- Li4RuGa2 (space group R-3m): r²SCAN, quasi-harmonic to first order mean linear thermal expansion at 300 K by r2SCAN 29.2 10⁻⁶/K, mean Grüneisen parameter at 300 K by r2SCAN 1.04, thermal pressure coefficient at 300 K by r2SCAN 2.58 MPa/K
- Al<sub>5</sub>RhTe<sub>3</sub>O<sub>18</sub> (space group No. 35): r2SCAN shear modulus 135 GPa, Young's modulus 338 GPa
- Pb<sub>4</sub>CuSe<sub>4</sub>Br (space group No. 156), wavelength: 248: HSE06 with independent particles absorption coefficient at 248 nm on HSE06's bands 122.92 per μm, electronic permittivity by independent particles on HSE06's bands 11.56
- ZrMoGe (space group No. 189): r2SCAN largest atomic moment 0.58 μB, magnetisation 0.17 T, size of the spin polarisation at Fermi level 52 %, lead of parallel spins over the best other order 19 meV per magnetic atom
- LiSiAsTe (space group No. 29): at 0 K, r²SCAN largest clamped Pockels coefficient r 3.08 pm/V, clamped n³r in the best direction 65.7 pm/V, largest clamped n³r over the permittivity along the field 5.89 pm/V
- aluminum tantalate (space group No. 12): r2SCAN shear modulus 88 GPa, Young's modulus 229 GPa
- LaScSi<sub>2</sub>O<sub>4</sub>N<sub>2</sub>(110) (space group No. 15): r2SCAN ionization energy 5.92 eV
- MgZn<sub>3</sub>N<sub>2</sub>I<sub>2</sub> (space group No. 61), temperature: 300: Boltzmann equation in PET-MAD, on a structure that the potential relaxed and DFT didn't mean width of the phonons, as a share of their frequency, at 300 K by the Boltzmann equation in a learned potential 8.85 %
- CuTaMoO6 (space group C2), no spin: r2SCAN computed least direct gap 0.35 eV
- vanadium(III) oxyfluoride (space group No. 87): r²SCAN+U bulk modulus 98 GPa
- CaMg8B12O3 (space group P3m1): r2SCAN energy of formation -0.86 eV/atom
- Sr<sub>3</sub>LaGe<sub>4</sub>O<sub>12</sub> (space group No. 229): r2SCAN volume 11.5 Å³/atom